Formula	Space group	Functional	Result
RuIrTe6	P-1	r2SCAN+rVV10	Te 5p orbital occupancy per atom 4.0; mean energy of the filled tellurium 5p states measured from the Fermi level -3.45 eV
NdPdZn	P-62m	r2SCAN	Nd 5d orbital occupancy per atom 2.4; mean energy of the filled neodymium 5d states measured from the Fermi level -2.27 eV; Pd 4d orbital occupancy per atom 9.4; mean energy of the filled palladium 4d states measured from the Fermi level -3.44 eV; Zn 3d orbital occupancy per atom 10; mean energy of the filled zinc 3d states measured from the Fermi level -7.25 eV